Compound & Space group & Functional & Result \\
\hline
Au1 In2 Y3 & P4/mmm & r²SCAN & 400–700 nm absorption cross section per volume of a sphere in water in the small-particle limit 17 μm²/μm³; 700–1350 nm absorption cross section per volume of a sphere in water in the small-particle limit 5.2 μm²/μm³ \\
C2 N1 O1 Sc4 & I-4m2 & r²SCAN & colour parameter L* 63; CIELAB red-green coordinate a* -2; CIE b* 4; C* (CIELAB color) 5 \\
Ce1 Hg1 O8 V2 & I-4m2 & r²SCAN shifted to the HSE06 gap & ordinary refractive index at 589 nm 2.35; index of refraction for c-polarized light (589 nm) 2.49 \\
Br1 Cl3 Ru1 & C2/m & r²SCAN+rVV10 & E_above_hull 1 meV/atom; atomization energy per atom 3.11 eV/atom; density 3.95 g/cm3 \\